crystal  symmetry  system  method  remark  result
Cs2NaTaSe4  I-42m  -  r2SCAN  -  average high-frequency dielectric constant 3.923; orientationally averaged refractive index in the long-wavelength limit 1.981; refractive index difference n_e − n_o -0.013
ReO3-type HfCaF6  -  -  LDA  -  average high-frequency dielectric constant 1.962; orientationally averaged refractive index in the long-wavelength limit 1.401; refractive index difference n_e − n_o 0.000
CdZnMg4Se6  C2/m  -  PBEsol  doubtful  average high-frequency dielectric constant 8.228; orientationally averaged refractive index in the long-wavelength limit 2.868
Zn4InGaO7  P63/mmc  -  PBEsol  doubtful  average high-frequency dielectric constant 4.801; orientationally averaged refractive index in the long-wavelength limit 2.191
Ag3NaBr3I  P4/mmm  -  PBEsol  -  average high-frequency dielectric constant 5.850; orientationally averaged refractive index in the long-wavelength limit 2.419
GaAlAg2S2Te2  P1  -  r2SCAN  -  average high-frequency dielectric constant 7.250; orientationally averaged refractive index in the long-wavelength limit 2.693
Ga4NPSbAs  I-4  -  PBEsol  doubtful  average high-frequency dielectric constant 14.06; orientationally averaged refractive index in the long-wavelength limit 3.750
SrCoO6Br  P312  +1% uniaxial strain along [0001], other dimensions held  PBEsol  doubtful  average high-frequency dielectric constant 7.982; orientationally averaged refractive index in the long-wavelength limit 2.825